First-principles data

Within r2SCAN on r2SCAN+rVV10 geometries, a slab model of the monoclinic HfO₂ (1̄11) surface (P21/c, free-standing, 5 cation layers) (44 Å² surface cell, 1 HF added to each of the top and bottom faces) (remark: not checked against measurements; sensitive to the arrangement of H) is found to have a magnitude of the vacuum-level step across the film of 0.00 eV.
Within LDA on r2SCAN+rVV10 geometries, a free-standing (111) film of 5 cation layers cut from cubic (Fm-3m) ZrO2 (with 2 H2O taken up on each face per 45 Å² cell) (remark: not checked against measurements; the film left that phase as it relaxed, and what it became depends on the search; sensitive to the arrangement of H) is found to have a magnitude of the vacuum-level step across the film of 0.00 eV.
Within HSE06 on r2SCAN+rVV10 geometries, a T-phase (P42/nmc) Hf₀.₅Zr₀.₅O₂ (112) film with 8 layers of metal ions and vacuum on both sides (indices for lattice parameters 3.6, 3.6 and 5.2 Å, cation planes alternately Hf and Zr, ε_biaxial = -1.5%, pristine surfaces) (remark: not checked against measurements) is found to have a magnitude of the vacuum-level step across the film of 0.01 eV.